Computed values

Calculations on the (100) facet of FePd₃Cu (Cmcm, No. 63) (d_slab = 3.9 Å) with HISS yield a net moment of 0.80 μB per atom.
Calculations on a (100) film of RbCuF₃ (thickness ≈ 12 Å, H substituted for the outermost F) with HSEsol yield a net moment of 0.20 μB per atom.
Calculations on the (110) facet of post-perovskite CaIrO₃ (d_slab = 6.0 Å) with HSE06 hybrid DFT (remark: doubtful) yield a net moment of 0.20 μB per atom.
With HSE06 hybrid DFT, we obtain for the (001) facet of GdBiO₄ (P2₁/c, No. 14) (d_slab = 3.9 Å) a net moment of 1.17 μB per atom.
Calculations on a sheet of Ca₂MnI₆ (P3̄1m, No. 162) (thickness 1 layer) with HSE06 hybrid DFT yield a net moment of 0.56 μB per atom.
Calculations on the (100) facet of SrMoNiP₂ (I4̄m2, No. 119) (d_slab = 3.9 Å) with HISS yield a net moment of 0.40 μB per atom.
Calculations on the (001) surface of CoNi2 (I41/amd) (5.2 Å film) with BEEF-vdW yield a net moment of 1.07 μB per atom.
Calculations on the (100) surface of Ti2VSi2 (P4/mbm) (12.9 Å film) with vdW-DF2 yield a net moment of 0.14 μB per atom.
Calculations on the (112̄0) facet of YCr₂O₆ (P3̄1m, No. 162) (d_slab = 9.8 Å) with HSE06 hybrid DFT yield a net moment of 0.33 μB per atom.
With DFT (PBEsol), we obtain for a (11-20) film of IrCu3Al6 (about 8 Å thick, with Ti for the outermost Al) a net moment of 0.04 μB per atom.
With HSE06 hybrid DFT, we obtain for BaSrUNiO₆ (F4̄3m, No. 216) a net moment of 0.20 μB per atom.
Calculations on the (11-20) surface of Co4PdNi (P3m1) (5.1 Å film) with r2SCAN meta-GGA yield a net moment of 1.45 μB per atom.
With TM, we obtain for NaTbSe₂ (R3̄m, No. 166) a net moment of 1.50 μB per atom.
With HSE06 hybrid DFT, we obtain for the (112̄0) facet of KGdS₂ (R3̄m, No. 166) (d_slab = 6.1 Å) a net moment of 1.75 μB per atom.
With HSE12s, we obtain for MnFe3Ni2 (P4mm) a net moment of 2.63 μB per atom.
Calculations on a (100) film of MnAu3 (about 8 Å thick) with DFT (PBEsol) yield a net moment of 1.07 μB per atom.